First-principles data

At the transition-state theory on rev-vdW-DF2//r2SCAN+rVV10 level, the reaction Zn-O-H* + ZnEt2 → Zn-O-ZnEt* + C2H6 (next cycle's ligand exchange; following O-H* + ZnMe2 → O-ZnMe* + CH4 and then O-ZnMe* + H2O → O-Zn(OH)* + CH4; the grafted Zn is bonded to one O and one OH of the surface) on (101)-oriented alpha-cristobalite SiO2 with a silanol number of 4.9 OH/nm2 (all single silanols) (1.63 nm² supercell) (remark: r2SCAN+rVV10 missed its lab check on barriers; a barrierless path may exist; the reference surface relaxed to a lower form) shows a log10 of the rate constant (s⁻¹) for reaction from the adsorbed state at 300 °C of 4.3 and a log10 of the rate constant (s⁻¹) for reaction from the adsorbed state at 400 °C of 5.5.